| Formula | Space group | Method | Static permittivity |
|---|---|---|---|
| Cu3O2(AsO4) | Cmc21, no. 36 | r2SCAN and HSE06 | 10.2 |
| MgBeTe2 | P-4m2, no. 115 | r2SCAN and r2SCAN+rVV10 | 8.2 |
| Sb8Se9S3 | P-1 | r2SCAN and r2SCAN+rVV10 | 64.6 |
| Rb2MnS2 | Ibam, no. 72 | r2SCAN+rVV10 and HSE06 | 6.8 |